Q: What does HSE06 with spin–orbit coupling give for GaAs0.125P0.4375Sb0.4375/GaP0.75Sb0.25 on Al0.3125Ga0.6875As(001) (remark: the electron barrier from the first layer into the second and hole barrier from the first layer into the second missed their lab checks)?
A: The barrier height for electrons going from GaAs0.125P0.4375Sb0.4375 to GaP0.75Sb0.25 is -0.025 eV.

Task: estimate the r²SCAN+U result for Zn2NiIrO6 (P21/c, monoclinic).
Answer: electric field gradient V_zz at Ir 15.5 ×10²¹ V/m², EFG asymmetry parameter η at the Ir site 0.34, abs(C_Q) for Ir 306 MHz and frequency of the uppermost Ir NQR line 156 MHz

Task: estimate the r²SCAN with HSE06 band edges result for the Gd_Sr defect in B1 SrO (at the allowed chemical potentials that minimize its formation energy) (remark: further charges may be stable).
Answer: formation energy at the VBM for charge state +1 -4.00 eV and formation energy at the VBM for charge state 0 0.77 eV

Q: What does r²SCAN with spin–orbit coupling give for Pd2NiAl (Fmmm, orthorhombic)?
A: The orbital contribution to the Ni magnetic moment with spins oriented along the c axis is 0.062 Bohr magnetons.

Task: estimate the DD-RSH-CAM result for Cl on S's site in ternary skutterudite Ge3Ir2S3 (R-3) (site 18f at 0.03 0.19 0.83).
Answer: (+/0) level relative to the valence band maximum 0.97 eV, (+/0) level's depth below the conduction band minimum 0.46 eV, (0/-) level relative to the valence band maximum 1.07 eV and (0/-) level's depth below the conduction band minimum 0.36 eV

Q: What does r²SCAN with spin–orbit coupling give for FeZnAl2 (P4/mmm, tetragonal)?
A: The orbital contribution to the Fe magnetic moment with spins oriented along the c axis is 0.030 Bohr magnetons and the Fe orbital magnetic moment (spin quantization axis along a) is 0.034 Bohr magnetons.

Task: estimate the r²SCAN+rVV10 result for Rb4HgAs2 (R-3m, rhombohedral).
Answer: electric field gradient V_zz at Hg -70.2 ×10²¹ V/m², EFG asymmetry parameter η at the Hg site 0.00, abs(C_Q) for Hg 657 MHz and frequency of the uppermost Hg NQR line 329 MHz

Q: What does r²SCAN give for the 197Au Mössbauer spectrum of La3AuGa3Ge2 (P-62m, hexagonal)?
A: The electric quadrupole splitting at the gold nucleus is -0.71 mm/s, the electric field gradient V_zz at Au is -6.68 ×10²¹ V/m² and the EFG asymmetry parameter η at the Au site is 0.00.